Computed values

additional C atom in a-Ti₄₇N₃₃O₂₀, in one cell, at the highest saddle of the easiest endless path, with nearby atoms N 1.89, Ti 2.02, N 2.04, Ti 2.08, Ti 2.16, Ti 2.22, Ti 2.58 Å away, without zero-point energy | r²SCAN (remark: not checked against measurements; a site's energy may be too low, if the glass itself settled; a most stable site has a host atom moved to another place, and a lower one may have been missed; an unconverged hop may be higher; for H in metallic glasses such barriers are mostly above the measured ones; a learned potential made the glass) | activation energy of diffusion: 5.04 eV
the gas-phase oxidative addition RhH(PF3)3 + HCl → RhH2Cl(PF3)3 | transition-state theory with Eckart tunneling on PBE0-D3(BJ)//ωB97X-D3(BJ) (remark: the same calculation in ωB97M-V missed its lab check on rates; may be far slower at low pressure) | log10 of the rate constant in cm³ molecule⁻¹ s⁻¹ (100 °C, high-pressure limit): -15.4 | log10 of the rate constant in cm³ molecule⁻¹ s⁻¹ (200 °C, high-pressure limit): -15.0 | log10 of the rate constant in cm³ molecule⁻¹ s⁻¹ (300 °C, high-pressure limit): -14.7 | log10 of the rate constant in cm³ molecule⁻¹ s⁻¹ (400 °C, high-pressure limit): -14.5
wurtzite aluminum nitride [P6₃mc], Sb_N, net magnetization 2 μB (q = +2), 1 μB (q = +1) | HISS (remark: the spin is unsure; this method missed its lab check) | transition level above valence band (+2/+1): 1.74 eV | transition level below conduction band (+2/+1): 4.88 eV
amorphous In-Ga-O with In:Ga = 2:1, Ga atom (bonded to 4 O at 1.82 to 2.00 Å), quenched structure 6, no defects | r2SCAN with semicore states (remark: such values missed their lab check; a learned potential made the glass) | quadrupole coupling C_Q of ⁷¹Ga: -35.0 MHz
rutile GeO2 [P42/mnm], Pt on Ge's site, net spin 1 μB at charge +1 and 0 μB at charge 0 | r²SCAN (remark: this method missed its lab check) | transition level above valence band (+1/0): 0.04 eV | transition level below conduction band (+1/0): 2.46 eV
gas-phase ion-pair formation e⁻ + SiH(NMe2)3 → SiH(NMe2)2⁻ + NMe2⁺ (rearranged) + e⁻ | r2SCAN-D4//ωB97X-D3(BJ) (remark: not checked against measurements) | thermochemical threshold energy at 0 K: 8.86 eV
hydrogenated amorphous silicon, with 10% H (modelled as H12Si108), reaction Si-H + HCl → Si-Cl + H2 of one molecule with one Si-H bond, at one 1.49 Å bond picked for a low transition state, with the attacked Si bonded to H at 1.49, Si at 2.40, Si at 2.44 and Si at 2.47 Å, and the leaving H to 1 Si, before the molecule comes | r2SCAN+rVV10 (remark: a learned potential made the glass) | Bader charge of the attacked Si: 0.69 e | Bader charge of the leaving H: -0.62 e
first transition state in the aqueous oxidation of the Si-Si bond of SiF3-SiH3 (a cluster model of silicon) by H2O2 with HCl, 3 further explicit waters, etchant at 1 mol/L, its parts already together, multistep oxidation; at this point: Si-O forms and H transfer | B3LYP-D4/C-PCM | Si-Si distance (bond to the leaving group): 2.344 Å | magnitude of the imaginary frequency: 411 cm-1 | Si-O distance (forming bond): 1.949 Å | angle between the forming bond and the bond to the leaving group: 91 degrees
ZnInGaO4 [R3m], interstitial As, ordered model, charge +3, no free-carrier scattering, averaged over directions | r2SCAN + T-matrix and Boltzmann transport (remark: this method missed its lab check on dopants that give free carriers; the defect's scattering is probably a little low; rough, as it's largely extrapolated to long waves; the real, disordered material conducts heat much less well; rough, as an atom is too loosely held to be harmonic) | lattice thermal conductivity at 300 K (1e21 defects/cm³): 4.13 W/(m K)
a C vacancy near the interface of Al2O3 on 4H-SiC(0001), 4.0 Å into the 4H-SiC from interface 1, the Si face, (0001), of 4H-SiC against Al2O3, at a site bonded to 4 Si | HSE06 (remark: one site in one model) | net spin moment (charge state -2): 0.00 μB | shortest distance across the vacancy, Si-Si (charge state -2): 2.45 Å
gaseous P(OH)(OiPr)2, name: hydroxydiisopropoxyphosphine | binary-encounter-Bethe (BEB) theory on Hartree-Fock orbitals with an ωB97M-V threshold (remark: not checked against measurements) | total electron-impact ionization cross section at 70 eV: 22.3 Å² | total electron-impact ionization cross section at 100 eV: 22.2 Å² | total electron-impact ionization cross section at 200 eV: 18.2 Å² | total electron-impact ionization cross section at 500 eV: 10.9 Å² | total electron-impact ionization cross section at 1000 eV: 6.67 Å²
a shorted capacitor of polar (Pca21) Hf0.5Zr0.5O2 (001) between Ti-ended TiN(111) electrodes, 8 cation planes thick, ordered alloy, rock-salt TiN strained to fit the film, abrupt single-domain model, polarization counted from cubic fluorite, with 1/2 H added for each outermost cation at its top interface, at the top electrode | spin-polarized r2SCAN+rVV10 on geometries relaxed without spin (remark: the same calculation in r2SCAN+rVV10 missed its lab check; includes any change in the interface's bonding) | change in the electron barrier on polarization switching (pointing away from the electrode minus toward it): -0.51 eV